Calculated properties

orthorhombic Sc₄PtGaO (Cmcm); r2SCAN meta-GGA; Re(ε) at 633 nm: 2.2; dielectric loss factor ε″ at 633 nm wavelength: 18
orthorhombic YAg₂Zn₅ (Immm); r2SCAN meta-GGA; worst-axis ρ_0λ: 17.6 ×10⁻¹⁶ Ω m²